Crystal & Space group & Method & Enthalpy of formation [eV atom⁻¹] \\
\hline
HfSnO4 & No. 119 & revTPSS & -2.61 \\
WPdNi4 & F-43m & hybrid DFT (HSE06) & 0.10 \\